Calculated properties

LAK on r2SCAN geometries gives a Zn atom (with a share of the trapped electrons; neighbours O at 1.89, 1.98 and 2.00 Å; nearest metal In at 2.68 Å; 2.27 Å from the defect) at an O vacancy holding one H (charge -1; as H on metal; the missing O was bonded to 1 In, 1 Ga and 2 Zn; nearest metals Ga at 2.0 Å, In at 2.1 Å, Zn at 2.3 Å, Zn at 2.4 Å and In at 3.6 Å) in amorphous InGaZnO4 (remark: such values missed their lab check; a learned potential made the glass; it may ionize in a larger cell; metals trap two of the electrons, and in HSE06 such forms are almost never as stable as charge +1) a ⁶⁷Zn NMR quadrupolar coupling parameter C_Q of -24.8 MHz and a η (EFG) of 0.34.